{"compound": "C1 Mg2 Y6", "space_group": "C2/m", "method": "DFT-r2SCAN", "hyperbolic window width [eV]": 0.00, "average imaginary part of the interband relative permittivity (800–2500 nm)": 33}
{"compound": "Ru3 Y4 Zn1", "space_group": "P4/mmm", "method": "DFT-r2SCAN", "hyperbolic window width [eV]": 0.00, "average imaginary part of the interband relative permittivity (800–2500 nm)": 37}